Simulation summary

2H-vanadium disulfide in P63/mmc, 2D sheet, 2 layers thick by PBE+D3(BJ) => mean nearest-neighbour distance 2.349 Å, z_max − z_min of the atomic positions 8.859 Å, average spacing between adjacent layers 5.864 Å